DFT results

clean (100)-oriented TiN surface, reaction RuCpEt(CO)2 → Ru(C5H5)Et(CO)* + CO* (RuCpEt(CO)2 = dicarbonyl(cyclopentadienyl)(ethyl)ruthenium) at a full inhibitor layer of butanethiol (bound by BuSH → C4H9S* + ½ H2; 5.6 per nm²), less one molecule per cell,, cell footprint 1.78 nm²
functional: r²SCAN+rVV10
remark: not checked against measurements; a higher saddle may lie on the way; a spectator ligand has slipped on or left its metal; an unconfirmed saddle; its electronic state is in doubt; the inhibitors move aside, over an unknown barrier; the reference layer relaxed to a lower form
surface reaction barrier starting from the adsorbed state: 2.95 eV

a-HfO2 surface covered with fluorine at 6.7 atoms/nm², reaction MoO2Cl2 → MoO2Cl* + Cl*, cell footprint 1.19 nm²
functional: HSE06-D3(BJ)//r²SCAN+rVV10
remark: r2SCAN+rVV10 missed its lab check on barriers; includes a rearrangement of the surface; one patch of a glass that a learned potential made; the slab has a lower form
surface reaction barrier starting from the adsorbed state: 1.62 eV